Formula, Symmetry, System, experiment, Functional, Result
Ru5Re2B13, P-6m2, -, -, DFT (r2SCAN), ρ 9.35 g cm⁻³; energy relative to competing phases 0 meV per atom; crystal binding energy relative to isolated atoms 6.73 eV atom⁻¹; density of states at the Fermi energy 0.22 per eV per atom
AlUPa2, P42/mmc, -, -, DFT (r2SCAN), ρ 13.37 g cm⁻³; energy relative to competing phases 91 meV per atom; crystal binding energy relative to isolated atoms 5.51 eV atom⁻¹; density of states at the Fermi energy 1.67 per eV per atom
NaFeO2 (sodium ferrite), P63/mmc, -, NaFeO2 (phase not stated): density = 4.05 g/cm³, r²SCAN+rVV10, ρ 4.39 g cm⁻³; energy relative to competing phases 44 meV per atom; crystal binding energy relative to isolated atoms 4.70 eV atom⁻¹
AgNaC2, P-6m2, -, -, DFT (r2SCAN), ρ 2.95 g cm⁻³; energy relative to competing phases 432 meV per atom; crystal binding energy relative to isolated atoms 4.39 eV atom⁻¹
GaRhMg, Pnma, ISPIN = 1, -, DFT (r2SCAN), ρ 6.66 g cm⁻³; crystal binding energy relative to isolated atoms 3.90 eV atom⁻¹; density of states at the Fermi energy 0.341 per eV per atom
FeOHCl, I-4, -, -, DFT (r2SCAN), ρ 3.12 g cm⁻³; energy relative to competing phases 81 meV per atom; crystal binding energy relative to isolated atoms 3.88 eV atom⁻¹
cubic cesium hafnium bromide, -, -, -, DFT-PBE, ρ 4.33 g cm⁻³; energy relative to competing phases -78 meV per atom; crystal binding energy relative to isolated atoms 3.49 eV atom⁻¹
NaBaBi, P-62m, -, -, DFT (r2SCAN), ρ 5.49 g cm⁻³; energy relative to competing phases -92 meV per atom; crystal binding energy relative to isolated atoms 2.77 eV atom⁻¹
K2NaCoF6, Immm, -, -, r²SCAN+U, ρ 3.25 g cm⁻³
PbCaBr4, C2/m, -, -, r²SCAN+rVV10, ρ 4.65 g cm⁻³; energy relative to competing phases 17 meV per atom; crystal binding energy relative to isolated atoms 3.53 eV atom⁻¹
MoLi5As3, C2/m, -, -, DFT (r2SCAN), ρ 3.61 g cm⁻³; energy relative to competing phases 50 meV per atom; crystal binding energy relative to isolated atoms 3.10 eV atom⁻¹; density of states at the Fermi energy 0.18 per eV per atom
Fe2CoNiSr4O12, R3m, -, -, DFT (r2SCAN), ρ 5.75 g cm⁻³; energy relative to competing phases 48 meV per atom; crystal binding energy relative to isolated atoms 5.09 eV atom⁻¹; density of states at the Fermi energy 0.04 per eV per atom